DFT results

r2SCAN on r2SCAN+rVV10 geometries run on amorphous SiO2 terminated with 2.1 OSiMe3 and 2.1 OH per nm², C atom (in C3H6O2; bonded to 3 H and C) of reacted EtCOOH (turned into C4H9O2 (with CH3 from the slab, on Si)), surface coverage 0.69 nm⁻² (remark: one small patch, and a learned potential made the glass; the surface is metastable, as it has a lower form; other products may be lower) finished: atoms-in-molecules (AIM) charge on C in the ground state = -0.03 e, Bader charge on core-ionised C, counting the hole's positive charge = -1.10 e, Bader electron gain ΔN of the adsorbate in response to core ionization (overestimates the transferred charge) = 0.11
HSE06 on r2SCAN geometries run on non-crystalline In-Zn oxide of metal composition In:Zn = 1:5, O atom (bonded to 1 In and 3 Zn; 3.24 Å from the defect) at interstitial H (charge +1; as a hydroxyl; nearest metals Zn at 2.3 Å, Zn at 2.4 Å, Zn at 2.5 Å, Zn at 2.5 Å and Zn at 2.8 Å) (remark: such values missed their lab check; a learned potential made the glass) finished: oxygen-17 quadrupolar coupling C_Q = -2.90 MHz
PBEsol run on saturated AlN(10-10) with one Al–OH bond per topmost Al and one N–H bond per topmost N, band of the Al-O stretch of OH bonded to Al and Hf (one mode per cell) at the reacting site after the step O-H* + Hf(NMe2)4 → O-Hf(NMe2)3* + HNMe2, 0.9 nm² surface cell (remark: the product may have lower forms) finished: harmonic wavenumber = 724 1/cm
optB86b-vdW on r2SCAN geometries run on IrAl (Pm-3m), Li on Ir's site (remark: not checked against measurements; may not be converged with the cell's size) finished: dissolution energy of Li with elemental bulk Li and Ir as reference states = 0.50 eV
r2SCAN run on θ-tantalum(III) nitride, He interstitial migration, path: the lowest for long-range travel along one line (remark: a doubtful electronic state; not checked against measurements) finished: migration barrier Em = 1.10 eV, volume of migration, defined as +∂Em/∂p = 0.2 Å3, dE_m/dε for in-plane biaxial strain, (001) plane (ε > 0 in tension) = -45 meV/%, strain derivative of the migration barrier for uniaxial stress along [100] (tensile strain positive) = -16 meV/%
r2SCAN+rVV10 run on a free-standing (112) film of 8 cation layers cut from tetragonal (P42/nmc) HfO2, indexed on a 3.6 × 3.6 × 5.2 Å cell, with 1 NH3 taken up on each face per 36 Å² cell (remark: the same calculation in HSE06 missed its lab check; it may have no barrier to the lower form; sensitive to the arrangement of H; only metastable; the k-mesh can miss a band edge) finished: IE from the bulk valence band edge (higher-E_vac face) = 7.47 eV, ionization energy from the bulk VBM at the surface with the lower vacuum level = 7.39 eV
RPBE//rev-vdW-DF2 run on SiH4* → SiH3* + H* on Ni/Si-terminated NiSi(111) with 8.6 preadsorbed CO per nm², supercell area of 1.16 nm² (remark: the surface itself rearranges; the layer rearranges into a higher form than its reference, and a lower one may exist; the barrier may be too low, as DFT didn't follow the whole path; the clean surface's value is doubtful; it binds differently on the clean surface) finished: transition-state energy relative to that on the clean surface, both referenced to the gas phase = 1.53 eV
HSE06 on r2SCAN+rVV10 geometries run on polar Pca2₁ phase of ZrO2 with 6.25 cat.% Sn, (111) film, biaxial strain ε = +2%, one Zr30Sn2O64 quasirandom cell, lowest-lying unconstrained +P to −P path found, 32 f.u. (remark: the saddle is unconfirmed) finished: calculated electronic band gap (at the transition state) = 5.64 eV
r2SCAN run on nickel disilicide (No. 225), Ag replacing Si (remark: not checked against measurements) finished: dissolution energy of Ag with elemental bulk Ag and Si as reference states = 0.25 eV
r2SCAN run on Rh (fcc) sigma-7 (321)[-111] symmetric tilt grain boundary with Mg solute, Rh substitutional site, 3.4 Å off the boundary plane, 1 solute/0.81 nm² (remark: this method missed its lab check) finished: E_seg relative to a substitutional site in bulk Rh (negative if bound) = -0.16 eV
HSE06 on r2SCAN geometries run on 3C-SiC (F-43m) containing 3.0×10²¹ cm⁻³ of substitutional Be_Si (6.25% of the Si sublattice), periodically repeated neutral impurity with -43m point symmetry, at the pure host's r2SCAN lattice constants, SOC not included (remark: not checked against measurements; another form is close in energy, and other methods may prefer it; its carriers are neither clearly free nor bound) finished: dopant-induced CB edge shift (host-core reference) = 0.277 eV, Bloch spectral weight of the CB edge = 99 %, atom-projected weight of Be at the conduction band edge EC = 1.2 %
LDA run on antipolar o-HfO2 (Pbca) with 6.25% of cation sites occupied by Al and 3.12% by W, 0 GPa, Hf29Al2WO64 quasirandom supercell, single configuration (remark: not checked against measurements) finished: smallest pseudocubic lattice constant = 4.921 Å, intermediate-length cell edge in the pseudocubic setting = 4.983 Å, largest pseudocubic lattice parameter = 5.149 Å
HSE06 run on AlGa3P4 (No. 215), Bi replacing Al, chemically ordered alloy finished: FWHM at room temperature of the luminescence from hole capture by a centre of charge 0 = 0.21 eV
r2SCAN run on wurtzite ZnS with 50% Mg on the cation sublattice, zero stress, single Zn24Mg24S48 SQS, monodomain state (remark: not checked against measurements) finished: stress-form piezoelectric constant (e33) = 0.41 C/m2, stress-form piezoelectric constant (e31) = -0.21 C/m2, stress-form piezoelectric constant (e15) = -0.16 C/m2, e31,f piezoelectric coefficient of a substrate-clamped film = -0.37 C/m2
r2SCAN run on ZrN (Fm-3m), P migration by the interstitial mechanism, at rest P takes a site of N and pushes that atom out, at the highest saddle for diffusion in three dimensions, P next to 2 N and 2 Zr finished: P Bader charge = -0.07 e, QTAIM atomic basin volume of P = 12.1 Å3
r2SCAN+rVV10 run on Ho-substituted m-phase Hf0.5Zr0.5O2 (P21/c) with a Ho cation fraction of 18.8% and a compensating O-vacancy fraction of 4.69%, 0 GPa, Hf13Zr13Ho6O61 quasirandom supercell, single configuration finished: average dynamical charge of Ho, Born (transverse) = 3.88 e, average dynamical charge of Hf, Born (transverse) = 5.13 e, average dynamical charge of Zr, Born (transverse) = 5.11 e, average dynamical charge of O, Born (transverse) = -2.56 e
HSE06 on r2SCAN+rVV10 geometries run on polar orthorhombic (Pca21) HfO2 with Er on 6.25% of the cation sites and compensating vacancies on 1.56% of the O sites, clamped to the polar phase's (111) plane at -2% biaxial strain, in its own lowest orientation, one quasi-random Hf30Er2O63 cell (remark: not checked against measurements) finished: energy difference from the polar Pca2_1 film, E − E_film(Pca2_1) = -0.9 meV per formula unit
r2SCAN+rVV10 run on reconstructed fluorinated β-Ga2O3(010) with terminal and bridging F, after replacing 2.2 O per nm² by 2 F each, 1.37 nm² supercell (remark: a rebuilt layer, which a real surface needn't reach; from a provisional projection) finished: mean ICOHP of the intact back bonds to F, O before the modification (lifted surface Ga bonded to 1 F of the added atoms) = -4.48 eV, mean ICOHP of the intact back bonds to F, O after the modification (lifted surface Ga bonded to 1 F of the added atoms) = -5.54 eV
r2SCAN+rVV10 run on CoCp2 adsorbed on bare wurtzite ZnO(10-10), non-dissociative adsorption, θ = 0.75 nm⁻² (remark: the gap nearly closes, so it's sensitive to the cell and method) finished: net atoms-in-molecules (Bader) charge on the adsorbate = 0.15 e, vacuum-level change caused by the adsorbate = -0.99 eV, adsorbate magnetic moment, Hirshfeld spin analysis, magnitude = 0.94 μ_B
r2SCAN run on molybdenum mononitride (No. 62), Cl bound to the N vacancy, chlorine with 6 Mo and 7 N in its coordination shell (remark: not checked against measurements; the small cell strains the interstitial, raising its energy) finished: Eb of interstitial Cl to the vacancy (no ZPE, Eb > 0 for attraction) = 4.21 eV, E_bind(Cl_i–vacancy) incl. ZPE (attraction positive) = 4.21 eV
rev-vdW-DF2 run on AlH2(dmap) adsorbed on Al-terminated Ni2Al3(10-11), dmap: 1-dimethylamino-2-propoxide finished: change in zero-point energy upon adsorption = 0.07 eV, net QTAIM charge on the adsorbate = -0.69 e, ΔΦ_ads at an area of 1.21 nm² per adsorbate = -1.46 eV, upper end of the adsorbate's harmonic vibrational spectrum = 3043 1/cm
r2SCAN run on non-crystalline In-Zn oxide of metal composition In:Zn = 1:1, O atom (bonded to 2 In and 2 Zn; 3.41 Å from the defect) at an O vacancy holding one H (charge -1; as H on metal; the missing O was bonded to 1 In and 2 Zn; nearest metals Zn at 1.7 Å, Zn at 1.9 Å, In at 2.1 Å, Zn at 3.3 Å and Zn at 3.5 Å) (remark: such values missed their lab check; a learned potential made the glass; it may ionize in a larger cell; metals trap two of the electrons, and in HSE06 such forms are almost never as stable as charge +1) finished: oxygen-17 quadrupolar coupling C_Q = -1.00 MHz, asymmetry parameter of the nuclear quadrupole interaction = 0.86
LAK on r2SCAN geometries run on amorphous In-Ga-Zn oxide (In:Ga:Zn = 1:1:4), H atom (neighbours Ga at 1.61 Å (which has 3 O), Zn at 1.80 Å (3 O); nearest O at 2.78 and 2.81 Å) at an O vacancy holding one H (charge -1; as H on metal; the missing O was bonded to 1 In, 1 Ga and 2 Zn; nearest metals Ga at 1.9 Å, Zn at 2.1 Å, In at 2.4 Å, Zn at 2.6 Å and In at 3.3 Å) (remark: such values missed their lab check, which had only other elements; a learned potential made the glass; it may ionize in a larger cell; metals trap two of the electrons, and in HSE06 such forms are almost never as stable as charge +1) finished: NQCC C_Q for ²H = 0.072 MHz, asymmetry parameter of the nuclear quadrupole interaction = 0.33
ωB97M-V/SMD//B3LYP-D4 run on Ge-Ge bond cleavage in Ge(GeH3)(OH)2-GeH3 (a cluster model of germanium) by HF2⁻ in aqueous solution, 1 extra explicit H2O, 1 M etchant, associative mechanism (remark: this method missed its lab check; the change with temperature is unreliable; with so few waters the barrier may be far off; ωB97M-V's barriers for Ge and SiGe are far above those from measured etch rates) finished: Gibbs free energy of activation ΔG‡ at 80 °C for the greatest climb from the reactants or any previously reached minimum = 121.7 kJ mol⁻¹, log10(k_Eyring/s⁻¹) per bond at 80 °C with 1 mol/L etchant = -5.1